Q: What does PBEsol ΔSCF on r²SCAN geometries give for a Si atom occupying an Y lattice site neighboring an Al atom occupying an Y lattice site in bixbyite Y2O3 (charge -1, on the Y site with 6 O at 2.28 Å and the Y site with 6 O at 2.25 to 2.33 Å, atom: O with 1 Al at 1.79 Å and 2 Y at 2.26 to 2.40 Å, 1.8 Å from the defect) (remark: such values missed their lab check)?
A: The core-level O 1s binding-energy shift (relative to the perfect crystal) is -0.85 eV.

Q: What does r²SCAN ΔSCF on HSE06 geometries give for an O atom (bonded to 1 Ge at 1.77 Å and 2 Hf at 2.24 to 2.40 Å; 3.7 Å from the defect's centre; 0.8 Å into the amorphous HfO2 from the interface) at a Ge dangling bond (backed by three Ge) with added F (charge 0; at the interface) in a stack of (001)Ge/HfO2 structure (remark: atoms' shifts narrowly missed their lab check; one small model of the interface)?
A: The core-level O 1s binding-energy shift (relative to the mean line inside the amorphous HfO2 without the defect) is 0.70 eV.

Q: What does HSE06 ΔSCF give for an O atom (bonded to 3 Al at 1.71 to 1.83 Å; 4.4 Å from the defect's centre; 5.0 Å into the amorphous Al2O3 from the interface at the Ga face (0001) of Al0.25Ga0.75N) at an O vacancy (charge +2; 3.6 Å into the amorphous Al2O3 from the interface at the Ga face (0001) of Al0.25Ga0.75N) in a stack of Al2O3-on-Al0.25Ga0.75N heterostructure with (0001) substrate orientation (remark: atoms' shifts narrowly missed their lab check; one small model of the interface; the glass has partly ordered; includes a wider rearrangement of the stack)?
A: The core-level O 1s binding-energy shift (relative to the same atom without the defect) is 0.63 eV.

Q: What does PBEsol ΔSCF on HSE06 geometries give for an O atom (bonded to 1 Si at 1.59 Å and 1 Hf at 2.03 Å with an angle of 100°; 4.5 Å from the defect's centre; 0.8 Å into the amorphous SiO2 from the interface) at an O vacancy (charge 0; 0.4 Å into the orthorhombic Hf0.5Zr0.5O2 from the interface) in a stack of Hf0.5Zr0.5O2 (orthorhombic, (100) orientation) on SiO2 (amorphous) (remark: atoms' shifts narrowly missed their lab check; one small model of the interface; the alloy is an ordered stand-in)?
A: The core-level O 1s binding-energy shift (relative to the same atom without the defect) is -0.02 eV, the initial-state part of the O 1s shift (relative to the same atom without the defect) is -0.02 eV and the final-state (screening) part of the O 1s shift (relative to the same atom without the defect) is 0.00 eV.